Calculated properties

compound & symmetry & measured & functional & E$_{form}$ [eV per atom] \\
\hline
Bi$_2$Se$_3$ & #163 & Bi2Se3 (R-3m): formation enthalpy = -140.2 kJ/mol (298 K) & vdW-DF3-opt2 & -0.36 \\
Li$_2$AgGaSiS$_5$ & #4 & - & HSE06 hybrid DFT & -0.96 \\
Cs$_2$SnSe$_3$ & #62 & - & r2SCAN meta-GGA & -1.06 \\
W$_3$TeO$_{12}$ & #1 & - & r2SCAN meta-GGA & -1.95 \\
BaLa$_3$Sb$_3$ & #161 & - & r2SCAN+rVV10 & -1.32 \\
BiZr$_2$O$_2$ & #139 & - & r2SCAN meta-GGA & -2.37 \\
Cs2TiS3 & Cmcm & - & r2SCAN+rVV10 & -1.66 \\
TaPt2 & Cmcm & - & r2SCAN meta-GGA & -0.82 \\
AcSnGe & #65 & - & r2SCAN meta-GGA & -0.66 \\
ZnZrF$_6$ & #148 & - & r2SCAN meta-GGA & -3.48 \\
Ba$_3$YIn$_2$O$_4$ & #111 & - & DFT (PBEsol) & -2.27 \\
Nb$_3$AsS$_3$ & #176 & - & r2SCAN+rVV10 & -1.13 \\
MnSn$_5$O$_{12}$ & #47 & - & r2SCAN+rVV10 & -1.93 \\
VS & #1 & VS (B8, P63/mmc): formation enthalpy = -188 kJ/mol (298 K) & r2SCAN+rVV10 & -1.07 \\
KSrCa$_3$Co$_8$GaGe$_7$ & #107 & - & r2SCAN+rVV10 & -0.31 \\
Pt$_2$Bi$_3$ & #167 & - & r2SCAN meta-GGA & -0.21 \\
LiCu$_4$As$_2$ & #166 & - & r2SCAN meta-GGA & -0.18 \\
V$_2$O$_5$ & #91 & V2O5 (Pmmn): formation enthalpy = -373 kcal/mol (298 K) & HSE06 hybrid DFT & -2.36 \\
RbSi$_2$P$_3$ & #15 & - & r2SCAN meta-GGA & -0.45 \\
Cs$_{15}$NaPd$_8$I$_{16}$Cl$_{32}$ & #8 & - & HSEsol & -1.22 \\
TaMo2N & P4/nmm & - & r2SCAN meta-GGA & -0.66 \\
Cd4Te2SeS & I-4 & - & HSE06+D3 & -0.58 \\
SnNb$_2$O$_4$ & #51 & - & r2SCAN meta-GGA & -2.17 \\
La$_2$Mo$_2$O$_9$ & #1 & - & HSE06 hybrid DFT & -2.69 \\